[revPBE] defect chalcopyrite zinc thiogallate, substitutional cobalt on the gallium site (site 2 of 2), 1 in 10 (remark: doubtful: it includes the strain energy of another functional's geometry): substitution energy = 2.26 eV